Simulation summary

BaSrTi2O6 [P4/mmm]
functional: HSEsol
calculated bandgap energy: 3.1 eV
experiment: Ba0.5Sr0.5TiO3 (alloy, Pm-3m): optical gap = 3.96 eV (film)

monoclinic GePd3SnZn3 [Pm], +3.6% (001) biaxial strain
functional: DFT (PBEsol)
calculated bandgap energy: 0.0 eV

Hf3ZrO8 [Pmm2]
functional: mBJ
calculated bandgap energy: 5.6 eV

trigonal C4PtSnTa4 [P3m1], under an applied pressure of 4.5 GPa
functional: PBE+SOC
calculated bandgap energy: 0.0 eV

cementite-type PPd3, uniaxial strain ∥ [010]: +0.8%
functional: revTPSS
calculated bandgap energy: 0.0 eV
experiment: unstrained PPd3 (Fe3C type, oP16, Pnma): band gap = 0 eV (a metal, no gap)

RuNiSi [F-43m], on the lattice of CoNiSi
functional: DFT (PBEsol)
calculated bandgap energy: 0.0 eV

rhombohedral AlGa2InO6 [R3], +1% (0001) biaxial strain
functional: HSE06@PBE
calculated bandgap energy: 3.8 eV

Al5P4As [Imm2]
functional: HSE06@PBE
calculated bandgap energy: 2.1 eV